Calculated properties

| Crystal | Space group | System | Method | MLIP-predicted lowest ω<sub>opt</sub>(Γ) (< 0 if imaginary) [cm-1] | ω<sub>max</sub>(Γ) (MLIP, no LO-TO splitting) [cm-1] | Lowest phonon frequency at cell-doubling wavevectors from a machine-learning potential (negative if imaginary) [cm-1] | Imaginary soft-mode frequency from an ML potential (most negative value, 0 if none) [cm-1] | MLIP maximum phonon frequency [cm-1] | Average phonon frequency from a machine-learning interatomic potential [cm-1] |
|---|---|---|---|---|---|---|---|---|---|
| Co1 Ru1 Sb2 | P2<sub>1</sub>/c, #14 | element: Sb | a learned potential, harmonic, on a structure that the potential relaxed and DFT didn't | 66 | 269 | 56 | 0 | 269 | 170 |
| Cu3 Rb1 Se2 | R-3m, #166 | element: Cu | PET-OMAD, harmonic (on a structure that the potential relaxed and DFT didn't) | 48 | 339 | 30 | 0 | 343 | 131 |